## amorphous indium titanium oxide (In:Ti = 5:1 in atomic ratio) with interstitial hydrogen, q = +1, O–H group with O–In = 2.14, 2.20, 2.29 Å and H···O = 1.53 Å to the next O
r2SCAN results
remark: a learned potential made the glass; this method's wavenumbers just missed their lab check
harmonic O-H stretching frequency: 2858 cm⁻¹
R_O-H: 1.005 angstrom
Bader net charge on hydrogen: 0.64 e

## interstitial H in amorphous In-Sn oxide (In:Sn = 1:1), charge -1, as a hydroxyl whose O is bonded to In at 2.12 Å, In at 2.20 Å, Sn at 2.42 Å, with the next O 1.83 Å from H
r2SCAN results
remark: a learned potential made the glass; this method's wavenumbers just missed their lab check
harmonic O-H stretching frequency: 3501 cm⁻¹
R_O-H: 0.978 angstrom
Bader net charge on hydrogen: 0.62 e

## amorphous indium tin oxide (In:Sn = 9:1 in atomic ratio) with interstitial hydrogen, charge state q = +1, hydroxyl with r(O–Sn) = 2.10 Å, r(O–In) = 2.15, 2.52 Å and r(H···O) = 1.49 Å to the next O
r2SCAN results
remark: a learned potential made the glass; this method's wavenumbers just missed their lab check
harmonic O-H stretching frequency: 2440 cm⁻¹
R_O-H: 1.031 angstrom
Bader net charge on hydrogen: 0.63 e

## amorphous tin zinc oxide (Sn:Zn = 2:1 in atomic ratio) with interstitial hydrogen, hydrogen forming a hydroxyl on oxygen bound to Zn, Sn and Zn at 1.98, 2.04 and 2.47 Å, closest other O 1.65 Å from H, charge state +1
r2SCAN results
remark: a learned potential made the glass; this method's wavenumbers just missed their lab check
harmonic O-H stretching frequency: 3000 cm⁻¹
R_O-H: 1.001 angstrom
Bader net charge on hydrogen: 0.63 e